First-principles data

r²SCAN predicts that Zn2Ge2As3P [C2] (at 300 K) has a κ_lat of 19 W m⁻¹ K⁻¹, an isotopically pure lattice thermal conductivity of 20 W m⁻¹ K⁻¹, a lattice thermal conductivity κ_L for 100 nm grains of 7.5 W m⁻¹ K⁻¹, a thermal diffusivity due to phonons of 11 mm²/s, a constant-volume heat capacity of 1.74 MJ/(m³ K) and a heat-capacity-weighted mean anharmonic linewidth relative to frequency (%) of 0.76.